First-principles data

Q: What does DFT (PBEsol) give for the (001) surface of orthorhombic barium antimonide Ba5Sb4 in Cmce, no. 64 (13.5 Å film)?
A: The electron affinity is 1.9 eV.

Q: What does HISS+SOC give for the (001) surface of LiCdBO3 in P-1 (16.5 Å film)?
A: The electron affinity is 2.4 eV.

Q: What does hybrid DFT (HSE06) give for the (110) surface of cubic FrAt (francium astatide) in Pm-3m, no. 221 (13.2 Å film)?
A: The electron affinity is 2.0 eV.

Q: What does DFT (LDA) give for the (010) surface of monoclinic Ba2SbSnP in P2_1/m, no. 11 (4.6 Å film)?
A: The electron affinity is 3.5 eV.